compound, symmetry, case, theory, remark, result
Co₇GeSi, No. 156, under an applied pressure of 3 GPa, DFT-PBE, -, density of states within about 0.2 eV of the Fermi level 1.105 states/eV per atom; spin polarisation near the Fermi level -59.06 %; largest spin moment on one atom 1.531 μB
NbMoN2, P-6m2, at 5 GPa, DFT-PBEsol, -, density of states within about 0.2 eV of the Fermi level 0.370 states/eV per atom
Ni₆BSi₂, No. 189, under biaxial strain of +1% in the (0001) plane, PBE+D2, -, density of states within about 0.2 eV of the Fermi level 0.469 states/eV per atom
TiP-type ZrAs, -, -, DFT (r2SCAN), -, density of states within about 0.2 eV of the Fermi level 0.329 states/eV per atom
Ni3AgMg4, Cmmm, -, DFT-PBEsol, -, density of states within about 0.2 eV of the Fermi level 0.467 states/eV per atom
Co₂CuAl, No. 123, -, WC, -, density of states within about 0.2 eV of the Fermi level 1.257 states/eV per atom; spin polarisation near the Fermi level -72.79 %; largest spin moment on one atom 0.661 μB
BaCuSnO₄, No. 107, under an applied pressure of 5 GPa, DFT-PBEsol, doubtful, density of states within about 0.2 eV of the Fermi level 0.145 states/eV per atom
MnFeAs, No. 189, -, AM05, doubtful, density of states within about 0.2 eV of the Fermi level 0.520 states/eV per atom; spin polarisation near the Fermi level -42.55 %
hexagonal MnTe, -, under biaxial strain of -1% in the (0001) plane, PBE+rVV10L, doubtful, density of states within about 0.2 eV of the Fermi level 0.177 states/eV per atom
rock-salt YBi, Fm-3m, -, DFT-PBE, -, density of states within about 0.2 eV of the Fermi level 0.149 states/eV per atom
HfSiTe, No. 129, -, revPBE, -, density of states within about 0.2 eV of the Fermi level 0.156 states/eV per atom
NbW₂Mo₃, No. 35, under biaxial strain of +3% in the (010) plane, revPBE, -, density of states within about 0.2 eV of the Fermi level 0.535 states/eV per atom
niccolite (NiAs), -, -, DFT-PBE, -, density of states within about 0.2 eV of the Fermi level 0.591 states/eV per atom; mean Fermi velocity 5.566 10⁵ m/s
SnGe₅, No. 156, -, DFT-PBE, -, density of states within about 0.2 eV of the Fermi level 0.067 states/eV per atom
NbTi, No. 221, -, DFT (LDA), -, density of states within about 0.2 eV of the Fermi level 1.826 states/eV per atom; mean Fermi velocity 4.063 10⁵ m/s
Co4MgGe, P-6m2, -, DFT-PBE, -, density of states within about 0.2 eV of the Fermi level 1.685 states/eV per atom; spin polarisation near the Fermi level -59.63 %; largest spin moment on one atom 1.355 μB
Co₂P, No. 225, -, DFT-PBEsol, -, density of states within about 0.2 eV of the Fermi level 0.539 states/eV per atom; mean Fermi velocity 4.786 10⁵ m/s; shear modulus (Hill average) 121.7 GPa; Young's modulus (Hill average) 314.3 GPa; elastic constant C11 468.1 GPa; elastic constant C12 142.5 GPa
CsCl-type RuAl, -, "ε_[001] = -1.5%, uniaxial", DFT-PBEsol, -, "density of states within about 0.2 eV of the Fermi level 0.763 states/eV per atom; mean Fermi velocity 5.730 10⁵ m/s; energy relative to the unstrained cell 2.352 meV/atom; uniaxial stress, positive in tension -3.751 GPa"
TaS2, R-3m, -, r2SCAN+rVV10, -, density of states within about 0.2 eV of the Fermi level 0.492 states/eV per atom; mean Fermi velocity 5.363 10⁵ m/s
HfTiN2, C2/m, -, r2SCAN+rVV10, -, density of states within about 0.2 eV of the Fermi level 0.313 states/eV per atom
VGe₂Sb, No. 160, -, DFT-PBEsol, -, density of states within about 0.2 eV of the Fermi level 0.752 states/eV per atom; mean Fermi velocity 2.527 10⁵ m/s
WReS₃Se, -, two-dimensional crystal, PBEsol+SOC, -, density of states within about 0.2 eV of the Fermi level 0.505 states/eV per atom
Ru₄GeP, No. 99, -, DFT (r2SCAN), "doubtful: the average over energy may be far from the value at the Fermi level itself, and can even change the other way", density of states within about 0.2 eV of the Fermi level 0.997 states/eV per atom
Pd2Pt3, I4/mmm, on the lattice of Pd2Ni3, DFT-PBE, -, density of states within about 0.2 eV of the Fermi level 1.400 states/eV per atom
HfZrN2, P4/mmm, -, MS2, -, density of states within about 0.2 eV of the Fermi level 0.309 states/eV per atom; mean Fermi velocity 10.13 10⁵ m/s
FeAu3, Pm-3m, -, WC, not the ground state, density of states within about 0.2 eV of the Fermi level 1.409 states/eV per atom; spin polarisation near the Fermi level -79.71 %; shear modulus (Hill average) 9.06 GPa; Young's modulus (Hill average) 26.72 GPa; elastic constant C11 180.2 GPa; elastic constant C12 169.6 GPa
PtVSi, No. 194, "under biaxial strain of +1.5% in the (0001) plane, other dimensions fixed", DFT-PBEsol, -, "density of states within about 0.2 eV of the Fermi level 1.003 states/eV per atom; spin polarisation near the Fermi level 11.25 %; largest spin moment on one atom 0.424 μB; energy relative to the unstrained cell 10.41 meV/atom; mean in-plane stress, positive in tension 8.100 GPa"
Pb2HfNbS6, Pmm2, -, DFT (LDA), doubtful, density of states within about 0.2 eV of the Fermi level 0.261 states/eV per atom
FeCoPt, No. 156, -, DFT (LDA), -, density of states within about 0.2 eV of the Fermi level 1.220 states/eV per atom; mean Fermi velocity 2.680 10⁵ m/s; spin polarisation near the Fermi level -64.02 %; largest spin moment on one atom 2.648 μB
Cu₃Ge, No. 187, -, DFT-PBE, -, density of states within about 0.2 eV of the Fermi level 0.292 states/eV per atom; mean Fermi velocity 9.976 10⁵ m/s
rock-salt InN, No. 225, -, vdW-DF-C09, doubtful, density of states within about 0.2 eV of the Fermi level 0.021 states/eV per atom
Nb2Se3S, -, sheet, GFN1-xTB (tight binding), -, density of states within about 0.2 eV of the Fermi level 1.373 states/eV per atom